Hole transport in antifluorite rubidium sulfide was studied in HSE06+SOC, where its Seebeck coefficient at 600 K and a carrier concentration of 1e+18 cm⁻³ equals 867 uV/K, its Seebeck coefficient at 600 K and a carrier concentration of 1e+19 cm⁻³ equals 669 uV/K, its Seebeck coefficient at 600 K and a carrier concentration of 1e+20 cm⁻³ equals 470 uV/K and its Seebeck coefficient at 600 K and a carrier concentration of 1e+21 cm⁻³ equals 272 uV/K.

Within r2SCAN+SOC, hole transport in calcium nitride bromide (Ca2NBr) in R-3m (remark: The holes are so heavy that they may hop rather than move in bands, which the calculation assumes) is found to have a Seebeck coefficient at 600 K and a carrier concentration of 1e+18 cm⁻³ of 907 uV/K, a Seebeck coefficient at 600 K and a carrier concentration of 1e+19 cm⁻³ of 709 uV/K, a Seebeck coefficient at 600 K and a carrier concentration of 1e+20 cm⁻³ of 510 uV/K and a Seebeck coefficient at 600 K and a carrier concentration of 1e+21 cm⁻³ of 312 uV/K.

Hole transport in BaNb2V2O11 in R-3m was studied in HSE06+SOC, where its Seebeck coefficient at 600 K and a carrier concentration of 1e+18 cm⁻³ equals 722 uV/K, its Seebeck coefficient at 600 K and a carrier concentration of 1e+19 cm⁻³ equals 524 uV/K, its Seebeck coefficient at 600 K and a carrier concentration of 1e+20 cm⁻³ equals 330 uV/K and its Seebeck coefficient at 600 K and a carrier concentration of 1e+21 cm⁻³ equals 169 uV/K.

Holes in Na2GeTeO6 in P-31c was studied in r2SCAN+SOC (remark: The holes are so heavy that they may hop rather than move in bands, which the calculation assumes), where its Seebeck coefficient at 600 K and a carrier concentration of 1e+18 cm⁻³ equals 923 uV/K, its Seebeck coefficient at 600 K and a carrier concentration of 1e+19 cm⁻³ equals 725 uV/K, its Seebeck coefficient at 600 K and a carrier concentration of 1e+20 cm⁻³ equals 526 uV/K and its Seebeck coefficient at 600 K and a carrier concentration of 1e+21 cm⁻³ equals 328 uV/K.

Conduction-band electrons in BaCu2Se2 in I4/mmm was studied in HSE06+SOC, where its Seebeck coefficient at 600 K and a carrier concentration of 1e+18 cm⁻³ equals -536 uV/K, its Seebeck coefficient at 600 K and a carrier concentration of 1e+19 cm⁻³ equals -340 uV/K, its Seebeck coefficient at 600 K and a carrier concentration of 1e+20 cm⁻³ equals -156 uV/K and its Seebeck coefficient at 600 K and a carrier concentration of 1e+21 cm⁻³ equals -46 uV/K.

Within r2SCAN+SOC, holes in Zn(AsF6)F in Imma is found to have a Seebeck coefficient at 600 K and a carrier concentration of 1e+18 cm⁻³ of 730 uV/K, a Seebeck coefficient at 600 K and a carrier concentration of 1e+19 cm⁻³ of 531 uV/K, a Seebeck coefficient at 600 K and a carrier concentration of 1e+20 cm⁻³ of 334 uV/K and a Seebeck coefficient at 600 K and a carrier concentration of 1e+21 cm⁻³ of 147 uV/K.

Electrons in Sn2OF2 in C2/m was studied in HSE06+SOC, where its Seebeck coefficient at 600 K and a carrier concentration of 1e+18 cm⁻³ equals -600 uV/K, its Seebeck coefficient at 600 K and a carrier concentration of 1e+19 cm⁻³ equals -403 uV/K, its Seebeck coefficient at 600 K and a carrier concentration of 1e+20 cm⁻³ equals -225 uV/K and its Seebeck coefficient at 600 K and a carrier concentration of 1e+21 cm⁻³ equals -99 uV/K.

Conduction-band electrons in ZrMoO5 in C2/c was studied in r2SCAN+SOC, where its Seebeck coefficient at 600 K and a carrier concentration of 1e+18 cm⁻³ equals -649 uV/K, its Seebeck coefficient at 600 K and a carrier concentration of 1e+19 cm⁻³ equals -451 uV/K, its Seebeck coefficient at 600 K and a carrier concentration of 1e+20 cm⁻³ equals -261 uV/K and its Seebeck coefficient at 600 K and a carrier concentration of 1e+21 cm⁻³ equals -108 uV/K.

Within HSE06+SOC, hole transport in LaY2In3Te6 in C2/m is found to have a Seebeck coefficient at 600 K and a carrier concentration of 1e+18 cm⁻³ of 149 uV/K, a Seebeck coefficient at 600 K and a carrier concentration of 1e+19 cm⁻³ of 160 uV/K and a Seebeck coefficient at 600 K and a carrier concentration of 1e+20 cm⁻³ of 53 uV/K.

Conduction-band electrons in alpha-magnesium chloride in R-3m was studied in HSE06+SOC, where its Seebeck coefficient at 600 K and a carrier concentration of 1e+18 cm⁻³ equals -457 uV/K, its Seebeck coefficient at 600 K and a carrier concentration of 1e+19 cm⁻³ equals -263 uV/K and its Seebeck coefficient at 600 K and a carrier concentration of 1e+20 cm⁻³ equals -99 uV/K.

Within r2SCAN+SOC, hole transport in HfGeSe in P4/nmm (remark: The undoped crystal's own electrons and holes change the coefficient by 10 μV/K or more up to 10²⁰ per cm³ at 300 K, up to 10²¹ at 600 K and up to 10²¹ at 900 K, and the second set's often at heavier doping and lower temperature too. Those values hang on the overlap, and on giving electrons and holes the same relaxation time. r2SCAN can close a real gap. HSE06 gives these bands no gap) is found to have a Seebeck coefficient at 600 K and a carrier concentration of 1e+18 cm⁻³ of 20 uV/K, a Seebeck coefficient at 600 K and a carrier concentration of 1e+19 cm⁻³ of 22 uV/K, a Seebeck coefficient at 600 K and a carrier concentration of 1e+20 cm⁻³ of 38 uV/K and a Seebeck coefficient at 600 K and a carrier concentration of 1e+21 cm⁻³ of 64 uV/K.

Within r2SCAN+SOC, conduction-band electrons in tin thiohypodiphosphate (Sn2P2S6) in R-3 is found to have a Seebeck coefficient at 600 K and a carrier concentration of 1e+18 cm⁻³ of -705 uV/K, a Seebeck coefficient at 600 K and a carrier concentration of 1e+19 cm⁻³ of -507 uV/K, a Seebeck coefficient at 600 K and a carrier concentration of 1e+20 cm⁻³ of -308 uV/K and a Seebeck coefficient at 600 K and a carrier concentration of 1e+21 cm⁻³ of -116 uV/K.

Electrons in Bi4Te5Se in C2/m was studied in HSE06+SOC, where its Seebeck coefficient at 600 K and a carrier concentration of 1e+18 cm⁻³ equals -31 uV/K, its Seebeck coefficient at 600 K and a carrier concentration of 1e+19 cm⁻³ equals -32 uV/K, its Seebeck coefficient at 600 K and a carrier concentration of 1e+20 cm⁻³ equals -38 uV/K and its Seebeck coefficient at 600 K and a carrier concentration of 1e+21 cm⁻³ equals -46 uV/K.

Holes in Rb2SnI6 in Fm-3m was studied in HSE06+SOC, where its Seebeck coefficient at 600 K and a carrier concentration of 1e+18 cm⁻³ equals 525 uV/K, its Seebeck coefficient at 600 K and a carrier concentration of 1e+19 cm⁻³ equals 437 uV/K, its Seebeck coefficient at 600 K and a carrier concentration of 1e+20 cm⁻³ equals 249 uV/K and its Seebeck coefficient at 600 K and a carrier concentration of 1e+21 cm⁻³ equals 107 uV/K.

Conduction-band electrons in barium copper sulfur fluoride (BaCuSF) in P4/nmm was studied in r2SCAN+SOC, where its Seebeck coefficient at 600 K and a carrier concentration of 1e+18 cm⁻³ equals -515 uV/K, its Seebeck coefficient at 600 K and a carrier concentration of 1e+19 cm⁻³ equals -318 uV/K and its Seebeck coefficient at 600 K and a carrier concentration of 1e+20 cm⁻³ equals -138 uV/K.

Within r2SCAN+SOC, conduction-band electrons in CaGa2SnO6 in R-3 is found to have a Seebeck coefficient at 600 K and a carrier concentration of 1e+18 cm⁻³ of -455 uV/K, a Seebeck coefficient at 600 K and a carrier concentration of 1e+19 cm⁻³ of -261 uV/K and a Seebeck coefficient at 600 K and a carrier concentration of 1e+20 cm⁻³ of -98 uV/K.

Within r2SCAN+SOC, hole transport in Ag4(SO4)Te in P2_13 (remark: The undoped crystal's own electrons and holes change the coefficient by 10 μV/K or more up to 10¹⁸ per cm³ at 900 K, and the second set's often at heavier doping and lower temperature too. Those values hang on the gap, and on giving electrons and holes the same relaxation time. r2SCAN usually makes a gap too narrow. HSE06 gives these bands a gap of 1.73 eV; The holes are so heavy that they may hop rather than move in bands, which the calculation assumes) is found to have a Seebeck coefficient at 600 K and a carrier concentration of 1e+18 cm⁻³ of 775 uV/K, a Seebeck coefficient at 600 K and a carrier concentration of 1e+19 cm⁻³ of 576 uV/K, a Seebeck coefficient at 600 K and a carrier concentration of 1e+20 cm⁻³ of 378 uV/K and a Seebeck coefficient at 600 K and a carrier concentration of 1e+21 cm⁻³ of 180 uV/K.

Within r2SCAN+SOC, hole transport in Ba3SrTi4O12 in I4mm is found to have a Seebeck coefficient at 600 K and a carrier concentration of 1e+18 cm⁻³ of 717 uV/K, a Seebeck coefficient at 600 K and a carrier concentration of 1e+19 cm⁻³ of 519 uV/K, a Seebeck coefficient at 600 K and a carrier concentration of 1e+20 cm⁻³ of 322 uV/K and a Seebeck coefficient at 600 K and a carrier concentration of 1e+21 cm⁻³ of 136 uV/K.

Within r2SCAN+SOC, electrons in CdAlBiTe in R3m (remark: The undoped crystal's own electrons and holes change the coefficient by 10 μV/K or more up to 10¹⁸ per cm³ at 600 K and up to 10¹⁸ at 900 K, and the second set's often at heavier doping and lower temperature too. Those values hang on the gap, and on giving electrons and holes the same relaxation time. r2SCAN can close a real gap. HSE06 gives these bands a gap of 0.08 eV) is found to have a Seebeck coefficient at 600 K and a carrier concentration of 1e+18 cm⁻³ of -77 uV/K and a Seebeck coefficient at 600 K and a carrier concentration of 1e+19 cm⁻³ of -74 uV/K.

Hole transport in CdGaSbSe in R3m was studied in r2SCAN+SOC (remark: The undoped crystal's own electrons and holes change the coefficient by 10 μV/K or more up to 10¹⁸ per cm³ at 600 K and up to 10¹⁸ at 900 K, and the second set's often at heavier doping and lower temperature too. Those values hang on the gap, and on giving electrons and holes the same relaxation time. r2SCAN usually makes a gap too narrow. HSE06 gives these bands a gap of 0.74 eV), where its Seebeck coefficient at 600 K and a carrier concentration of 1e+18 cm⁻³ equals 419 uV/K, its Seebeck coefficient at 600 K and a carrier concentration of 1e+19 cm⁻³ equals 246 uV/K and its Seebeck coefficient at 600 K and a carrier concentration of 1e+20 cm⁻³ equals 117 uV/K.

Within r2SCAN+SOC, electrons in Zn3O(SO4)2 in Cmcm is found to have a Seebeck coefficient at 600 K and a carrier concentration of 1e+18 cm⁻³ of -482 uV/K, a Seebeck coefficient at 600 K and a carrier concentration of 1e+19 cm⁻³ of -286 uV/K and a Seebeck coefficient at 600 K and a carrier concentration of 1e+20 cm⁻³ of -116 uV/K.

Within HSE06+SOC, conduction-band electrons in rubidium metavanadate (RbVO3) in Pbcm (remark: The electrons are so heavy that they may hop rather than move in bands, which the calculation assumes) is found to have a Seebeck coefficient at 600 K and a carrier concentration of 1e+18 cm⁻³ of -814 uV/K, a Seebeck coefficient at 600 K and a carrier concentration of 1e+19 cm⁻³ of -616 uV/K, a Seebeck coefficient at 600 K and a carrier concentration of 1e+20 cm⁻³ of -418 uV/K and a Seebeck coefficient at 600 K and a carrier concentration of 1e+21 cm⁻³ of -223 uV/K.

Holes in AgAuGa2Te4 in I-4 was studied in r2SCAN+SOC (remark: The undoped crystal's own electrons and holes change the coefficient by 10 μV/K or more up to 10¹⁸ per cm³ at 300 K, up to 10¹⁹ at 600 K and up to 10¹⁹ at 900 K, and the second set's often at heavier doping and lower temperature too. Those values, of which some even have their sign reversed, hang on the gap, and on giving electrons and holes the same relaxation time. r2SCAN usually makes a gap too narrow. HSE06 gives these bands a gap of 0.58 eV), where its Seebeck coefficient at 600 K and a carrier concentration of 1e+18 cm⁻³ equals -17 uV/K, its Seebeck coefficient at 600 K and a carrier concentration of 1e+19 cm⁻³ equals 277 uV/K, its Seebeck coefficient at 600 K and a carrier concentration of 1e+20 cm⁻³ equals 155 uV/K and its Seebeck coefficient at 600 K and a carrier concentration of 1e+21 cm⁻³ equals 63 uV/K.

Conduction-band electrons in ordered Ga0.8Al0.2Sb in R3m was studied in r2SCAN+SOC (remark: The undoped crystal's own electrons and holes change the coefficient by 10 μV/K or more up to 10¹⁸ per cm³ at 900 K, and the second set's often at heavier doping and lower temperature too. Those values hang on the gap, and on giving electrons and holes the same relaxation time. r2SCAN usually makes a gap too narrow. HSE06 gives these bands a gap of 0.76 eV), where its Seebeck coefficient at 600 K and a carrier concentration of 1e+18 cm⁻³ equals -354 uV/K, its Seebeck coefficient at 600 K and a carrier concentration of 1e+19 cm⁻³ equals -244 uV/K and its Seebeck coefficient at 600 K and a carrier concentration of 1e+20 cm⁻³ equals -139 uV/K.